HSE run on Mg2HfZrN4 (P2/m), +1% (001) biaxial strain finished: a = 5.490 Å, cell length b = 3.225 Å, lattice constant c = 5.521 Å, mass per unit volume = 6.772 g/cm³, mean nearest-neighbour (NN) spacing = 2.231 Å, min. Zr–1NN distance = 2.216 Å